{"formula": "monoclinic Ti2Se3 (010) surface", "sg": "P21/m", "case": "d_slab = 7.0 Å", "xc": "r2SCAN", "average nearest-neighbor distance ⟨d_NN⟩ [Å]": 2.433, "slab thickness between the outermost nuclei [Å]": 6.265, "minimum atomic pair distance r_min [Å]": 2.355}
{"formula": "monoclinic ordered Cd0.4Zn0.6Te", "sg": "Cm", "case": "neutral vacant Te site (site 4 of 5), supercell of 30 atoms", "xc": "HSE06", "computed largest spacing between adjacent energy levels near the Fermi level [eV]": 1.958, "computed energy separation between the highest filled and lowest empty states [eV]": 1.958, "measured": "Cd0.4Zn0.6Te (alloy, zinc blende, F-43m): optical gap 1.7 eV (film, direct; thermally evaporated, annealed at 400 C in Ar, UV-VIS-NIR spectroscopy)"}
{"formula": "monoclinic CdAg2SiS3Se (010) surface", "sg": "Cm", "case": "d_slab = 15.7 Å", "xc": "PBEsol", "surface energy σ [J m-2]": 0.41}
{"formula": "TaSn2", "sg": "Fddd", "case": "(100) surface, 7.0 Å film", "xc": "HSE06", "DOS within ~0.2 eV of E_F [states/eV per atom]": 0.447}
{"formula": "n = 2 Ruddlesden–Popper Ti2Sr3O7", "case": "P at the O position (site 1 of 3), 1 in every 28 substituted", "xc": "r2SCAN+rVV10", "net spin magnetisation per cell [μ_B]": 1, "largest on-site spin moment [μ_B]": 0.443}
{"formula": "orthorhombic AlRh5", "sg": "Cmmm", "xc": "HSE06", "computed band-gap energy [eV]": 0.00}
{"formula": "monoclinic ordered Ge0.7Si0.3", "sg": "Cm", "case": "neutral antisite Si on the Ge sublattice (site 4 of 7), supercell of 30 atoms", "xc": "B3LYP", "computed largest spacing between adjacent energy levels near the Fermi level [eV]": 1.495, "computed energy separation between the highest filled and lowest empty states [eV]": 1.495}
{"formula": "hexagonal Mn3Ta2Si (10-10) surface", "sg": "P63/mmc", "case": "d_slab = 4.2 Å", "xc": "HSE06", "computed band-gap energy [eV]": 0.00}
{"formula": "orthorhombic AuScBaTe3", "sg": "Cmcm", "xc": "HSE06", "electron effective mass m* [m0]": 0.67}
{"formula": "orthorhombic BiNi2ZrSc4", "sg": "Fmmm", "xc": "optB86b-vdW", "DOS within ~0.4 eV of E_F [states/eV per atom]": 1.124}
{"formula": "tetragonal Au4Mg5Ge", "sg": "P4/mmm", "xc": "MACE-MPA-0 (machine-learned potential)", "mean atomic volume [Å³ per atom]": 18.2}
{"formula": "SrCuAs", "sg": "P-6m2", "xc": "r2SCAN+SOC", "DOS within ~0.2 eV of E_F [states/eV per atom]": 0.180, "mean Fermi speed [10⁵ m/s]": 3.324}
{"formula": "rhombohedral Ni3Si4", "sg": "R-3m", "case": "Ge at the Si position (6-fold site), 1 in every 16 substituted", "xc": "r2SCAN", "DOS within ~0.4 eV of E_F [states/eV per atom]": 0.300}
{"formula": "AgCu2Al", "sg": "Pmmn", "xc": "vdW-DF-C09", "DOS within ~0.2 eV of E_F [states/eV per atom]": 0.326}
{"formula": "Zr2WMoS8", "sg": "Pmm2", "xc": "rVV10", "DOS within ~0.4 eV of E_F [states/eV per atom]": 0.600}
{"formula": "monoclinic AlGaIn2Se6 (001) surface", "sg": "C2/c", "case": "d_slab = 7.9 Å", "xc": "r2SCAN", "ionization potential (IP) [eV]": 5.98}